Simulation summary

Compound & Symmetry & System & Functional & Remark & Result \\
\hline
Fe8CoNi3 & P-3m1 & - & GGA-PBE & - & DOS within ~0.4 eV of E$_F$ 1.273 states/eV per atom; DOS spin polarization near E$_F$ -14.61 %; highest spin moment of any atom 2.448 μB \\
Ag$_2$Nb$_3$S$_6$Te & Amm2, No. 38 & biaxial ε$_∥$ = -3%, (001) plane & GGA-PBEsol & - & DOS within ~0.4 eV of E$_F$ 0.374 states/eV per atom; E$_{strain}$ 26.94 meV atom⁻¹; mean in-plane stress σ$_∥$ (positive = tensile) -7.787 GPa \\
Ti$_7$Ag$_3$Al$_4$ & P4mm, No. 99 & in the Ti$_7$Cu$_3$Al$_4$ lattice & GGA-PBEsol & - & DOS within ~0.4 eV of E$_F$ 0.934 states/eV per atom \\
WZrS$_2$Te$_2$ & Pm, No. 6 & - & PBE+D3(BJ) & - & DOS within ~0.4 eV of E$_F$ 0.321 states/eV per atom \\
Ru6PdNiSi4 & Pm & -2.25% biaxial strain in the (001) plane & GGA-PBE & - & DOS within ~0.4 eV of E$_F$ 0.800 states/eV per atom; E$_{strain}$ 12.63 meV atom⁻¹; mean in-plane stress σ$_∥$ (positive = tensile) -6.891 GPa \\
In3Cu5O4 & C2/m & at 5 GPa & GGA-PBEsol & - & DOS within ~0.4 eV of E$_F$ 0.145 states/eV per atom \\
Ni & Fm$\bar{3}$m, No. 225 & alternating spin-up and spin-down (001) planes & GGA-PBEsol & doubtful: the average over energy may be far from the value at the Fermi level itself, and can even change the other way & DOS within ~0.4 eV of E$_F$ 2.121 states/eV per atom \\
AuNi$_3$Sn$_4$ & Pmma, No. 51 & in the AuCu$_3$Sn$_4$ lattice & r2SCAN+rVV10 & - & DOS within ~0.4 eV of E$_F$ 0.506 states/eV per atom \\
TaAl$_5$C$_4$Si$_2$ & P$\bar{3}$m1, No. 164 & - & GGA-PBE & - & DOS within ~0.4 eV of E$_F$ 0.241 states/eV per atom \\
Ag$_3$Cu$_4$Al$_5$ & Cmm2, No. 35 & - & GGA-PBEsol & - & DOS within ~0.4 eV of E$_F$ 0.291 states/eV per atom \\
In2Al4N5P & P3m1 & -0.5% biaxial strain in the (0001) plane & GGA-PBE & - & DOS within ~0.4 eV of E$_F$ 0.046 states/eV per atom \\
La$_2$Mn$_3$Ir$_3$Ge$_4$ & P2/m, No. 10 & - & GGA-PBEsol & - & DOS within ~0.4 eV of E$_F$ 0.642 states/eV per atom; DOS spin polarization near E$_F$ -44.29 %; highest spin moment of any atom 2.483 μB \\
ordered Zr$_{0.5}$Ti$_{0.5}$Si$_2$ & C2/m, No. 12 & biaxial ε$_∥$ = +1%, (010) plane & GGA-PBEsol & - & DOS within ~0.4 eV of E$_F$ 0.290 states/eV per atom; E$_{strain}$ 2.351 meV atom⁻¹; mean in-plane stress σ$_∥$ (positive = tensile) 2.444 GPa \\
Sb$_6$Al$_2$N$_7$P & Cm, No. 8 & - & r²SCAN & - & DOS within ~0.4 eV of E$_F$ 0.234 states/eV per atom \\
Cu$_6$SbAsS$_8$ & Pm, No. 6 & - & rSCAN & - & DOS within ~0.4 eV of E$_F$ 0.249 states/eV per atom \\
ordered WSe$_{0.5}$Te$_{1.5}$ & Pm, No. 6 & uniaxially strained by -1.5% along [010] & r2SCAN+rVV10 & - & DOS within ~0.4 eV of E$_F$ 0.220 states/eV per atom \\
VCo$_2$PdSi$_2$ & P2$_1$/m, No. 11 & in the VCo$_2$NiSi$_2$ lattice & GGA-PBEsol & - & DOS within ~0.4 eV of E$_F$ 0.810 states/eV per atom \\
W$_2$MoCrC$_4$ & Pmm2, No. 25 & ordering with Pmm2 symmetry, 44% of pairs unlike & r²SCAN & - & DOS within ~0.4 eV of E$_F$ 0.227 states/eV per atom \\
HfTaV4 & R-3m & -4.5% biaxial strain in the (11-20) plane & GGA-PBE & doubtful & DOS within ~0.4 eV of E$_F$ 1.319 states/eV per atom \\
WHfV$_2$O$_8$ & Cmmm, No. 65 & - & LDA & - & DOS within ~0.4 eV of E$_F$ 0.558 states/eV per atom; DOS spin polarization near E$_F$ 48.79 %; highest spin moment of any atom 1.340 μB \\
spinel CuCrTiS$_4$ & Imma, No. 74 & biaxial ε$_∥$ = +0.5%, (100) plane & LDA & - & DOS within ~0.4 eV of E$_F$ 0.327 states/eV per atom; DOS spin polarization near E$_F$ 37.02 %; highest spin moment of any atom 3.071 μB \\
PbGe$_3$ & Cm, No. 8 & in the SnGe$_3$ lattice & GGA-PBEsol & - & DOS within ~0.4 eV of E$_F$ 0.143 states/eV per atom \\
NbMo3S8 & Pmm2 & +1.2% biaxial strain in the (010) plane & r2SCAN+D3(BJ) & - & DOS within ~0.4 eV of E$_F$ 0.217 states/eV per atom; E$_{strain}$ 4.086 meV atom⁻¹; mean in-plane stress σ$_∥$ (positive = tensile) 3.203 GPa \\
HfZrV2O8 & Pm & - & r²SCAN & - & DOS within ~0.4 eV of E$_F$ 0.139 states/eV per atom; DOS spin polarization near E$_F$ 99.39 %; highest spin moment of any atom 1.069 μB \\